crystal  space group  theory  mass per unit volume [g/cm³]  energy above the convex hull of competing phases [meV per atom]  energy of cohesion [eV/atom]  measured
beta-Ga2O3  C2/m  r2SCAN+rVV10  5.98  -358  5.07  density 5.95 g/cm³ (β), cohesive energy 4.94 eV per atom (heats of formation)